AlSeCl7 (space group P1, #1) | GW (G₀W₀@r2SCAN) | calculated smallest direct gap 5.588 eV